DFT results

When trigonal Pt<sub>3</sub>BiSe<sub>5</sub> in P31m is calculated with the learned potential PET-MAD, at its own relaxed structure and not DFT's, the equilibrium volume predicted by a machine-learned interatomic potential is 22.47 Å³/atom, the MLIP formation energy of the MLIP-relaxed structure is -0.464 eV per atom and the energy above hull after MLIP-only relaxation is -25 meV/atom.